First-principles data

DFT-LDA predicts that 3-layer MoS2 with AbA CaC AbA stacking (bottom-up stacking notation, uppercase anions, clamped-ion calculation with symmetric dual-gate doping and 300 K carriers) (remark: not checked against measurements) has a fraction of carriers in layer 1 from the bottom at a hole density of 0.3×10¹³ cm⁻² of 0.22, a fraction of carriers in layer 2 from the bottom at a hole density of 0.3×10¹³ cm⁻² of 0.55, a fraction of carriers in layer 3 from the bottom at a hole density of 0.3×10¹³ cm⁻² of 0.22, a fraction of the 2DEG in layer 1 from the bottom at sheet density ns = 0.3×10¹³ cm⁻² of 0.22, a fraction of the 2DEG in layer 2 from the bottom at sheet density ns = 0.3×10¹³ cm⁻² of 0.56 and a fraction of the 2DEG in layer 3 from the bottom at sheet density ns = 0.3×10¹³ cm⁻² of 0.22.